DFT results

When SrHfO3 (strontium hafnate) [R-3] (constrained to the CaHfO3 lattice) is calculated with DD-RSH-CAM, the calculated band gap is 7.91 eV. In experiments on unstrained SrHfO3 (cubic perovskite, Pm-3m), the band gap is 6.1 eV.